{"formula": "SnTe2", "case": "sheet, two layers, turned 180°, Te over Te", "xc": "PBE+D3(BJ)", "remark": "doubtful", "N(E) within ~0.2 eV of E_F [states/eV per atom]": 0.465}
{"formula": "TaS2", "case": "atomically thin sheet, parallel-stacked bilayer, S on top of S", "xc": "r2SCAN", "N(E) within ~0.2 eV of E_F [states/eV per atom]": 0.729}
{"formula": "TiSe2", "case": "atomically thin sheet, parallel-stacked bilayer, Se on top of Se", "xc": "PBE+D3(BJ)", "N(E) within ~0.2 eV of E_F [states/eV per atom]": 0.289, "interlayer binding energy of the bilayer [J m⁻²]": 0.352}
{"formula": "ZrTe2", "case": "atomically thin sheet, parallel-stacked bilayer, Te on top of Te", "xc": "PBE+D3(BJ)", "N(E) within ~0.2 eV of E_F [states/eV per atom]": 0.321, "interlayer binding energy of the bilayer [J m⁻²]": 0.313}
{"formula": "HfSTe", "case": "atomically thin sheet, bilayer, one layer rotated by 180°, Te directly above Te", "xc": "PBEsol", "N(E) within ~0.2 eV of E_F [states/eV per atom]": 0.240}